First-principles data

bare (0001)-oriented rhenium surface, ordered monolayer of the amine C4H11N (R-NH2 → RNH2*, R = butyl), 3.81 molecules per nm², 1 per cell by optB88-vdW on rev-vdW-DF2 geometries (remark: not checked against measurements; noisy by about 0.05 eV) → work function of the bare surface 5.26 eV
ordered In0.5Al0.5P in P-4m2, No. 115, Nb at the In position by r2SCAN meta-GGA (remark: the spin is unsure) → unpaired electron number in the q = +2 state 0.0, unpaired electron number in the q = +1 state 1, unpaired electron number in the q = 0 state 2, unpaired electron number in the q = -1 state 3, m_loc(Nb), q = +1, PAW-sphere projection 0.73 μB, m_loc(Nb), q = 0, PAW-sphere projection 1.29 μB
antiferrodistortive SrTiO3, Al at the Ti position next to a H interstitial, charge +1, spin 1/2, about C1 symmetry by r2SCAN on HSE06 geometries (remark: some of the distortion may be the host's own) → total spin population on the Al atoms -0.01 electrons, total spin population on the H atoms 0.00 electrons, total spin population on the O atoms 1.05 electrons, total spin population on the Sr atoms -0.01 electrons, total spin population on the Ti atoms -0.03 electrons
α-quartz SiO2(10-10) surface with 7.6 vicinal Si-OH groups per nm², etch step (*O)3Si(OH) + HCl(g) → (*O)2SiCl(OH) + *OH (HCl breaking the Si-O back bond), 1.31 nm² cell by HSE06-D3(BJ)//r2SCAN+rVV10 with a ωB97M-V cluster correction (remark: r2SCAN+rVV10 missed its lab check on barriers) → E(TS) − E(adsorbed reactants) 2.21 eV, ETS (relative to separated reactants) 1.81 eV, reverse barrier 0.73 eV
S vacancy plus H close to the interface between amorphous Al2O3 and a MoS2 monolayer, 1.5 Å into the monolayer MoS2 from interface 1 by TASK (remark: one site in one model; the passivant doesn't stay bonded at the defect; its depth differs with its charge; the same calculation in HSE06 missed its lab check) → Fermi level at the +1/0 charge-state crossover, relative to the monolayer MoS2 VBM 0.76 eV
hexagonal La2O3 in P-3m1, Hf on La's site next to interstitial H, charge 0, on the O site with 4 La at 2.37 to 2.45 Å, atom: O with 1 Hf at 2.18 Å and 4 La at 2.67 to 2.79 Å, 2.2 Å from the defect by r2SCAN meta-GGA → ground-state q_Bader(O) -1.42 e, defect-induced change in the Bader charge on oxygen 0.02 e
Si–Si bond-breaking reaction of OH⁻ with SiH3-SiH3, a cluster model for silicon, in water, no further explicit waters, etchant at 1 mol/L, associative path by ωB97M-V/SMD//B3LYP-D4 (remark: this method missed its lab check; with so few waters the separated reactants lie too high, so the etchant seems too reactive) → ΔG(separated reactants → reactant complex) at 25 °C 14.7 kJ/mol, Gibbs free energy of the first intermediate (adduct) relative to the separated reactants at 25 °C -18.2 kJ/mol, ΔG(IM2) relative to isolated reactants (bond cleaved, new group on central atom, T = 25 °C) -35.3 kJ/mol, TS3 free energy referenced to the free reactants (H transfer, 25 °C) -25.1 kJ/mol, Gibbs free energy change from the separated reactants to the product complex at 25 °C -102.2 kJ/mol
low-density amorphous InGaZnO4 (mass density 5.53 g/cm³) containing an O_i defect, at a site where it rests at charge 0 as a peroxide ion, with O bonded to Zn at 2.00 Å, In at 2.16 Å, and O bonded to Zn at 2.06 Å, Zn at 2.11 Å, In at 2.28 Å by HSE06 (relaxed in HSE06) (remark: a learned potential made the glass; not checked against measurements, and a related check on crystals missed; one site in one model) → Ec − ε(-/0) 0.52 eV, ε(-/0) − Ev 2.13 eV
alpha-GaN, P at the N position next to a F interstitial, net spin 0 μB at charge +3 and 1 μB at charge +2, in a metastable form at charge +2 by HSE06 hybrid DFT (remark: it has rearranged away from the named sites; one charge is never the lowest (negative U)) → ε(2+/3+) − Ev 2.38 eV, Ec − ε(2+/3+) 0.84 eV
O vacancy near the interface of a-HfO2 on ML MoS2, 6.1 Å into the amorphous HfO2 from interface 1, total charge +2, reaction: H in the O vacancy + H on a nearby anion → the vacancy + H2 by HSE06+D3(BJ) + transition-state theory with a kT/h prefactor (remark: one path at one site in one model; the reactants have a lower arrangement; not checked against measurements) → base-10 logarithm of the zero-point-corrected forward rate in s⁻¹ at 125 °C 8.9, base-10 logarithm of the zero-point-corrected forward rate in s⁻¹ at 400 °C 10.8
monoclinic Ga2O3, N at the O position next to a missing Ga atom, on the Ga site with 4 O neighbours at a mean 1.84 Å and the O site with 3 Ga neighbours at a mean 1.87 Å, net spin 1 μB at charge -1 and 0 μB at charge -2, in a metastable form at charge -2 by HSE06 hybrid DFT (remark: one charge is never the lowest (negative U); the host also self-traps holes; such values missed their lab check) → PL FWHM (0 K, hole capture, initial charge -2) 0.51 eV
the product complex of the gas-phase abstraction Cu(dmap)2 + OH → Cu(CH3N(CH3)CH2C(CH3)O)(dmap) + H2O, singlet; dmap: 1-dimethylamino-2-propoxide by ωB97X-D3(BJ) → ΔS(298 K, 1 bar) relative to separated reactants -118.0 J/(mol K), Hirshfeld fragment charge (first reactant) 0.23 e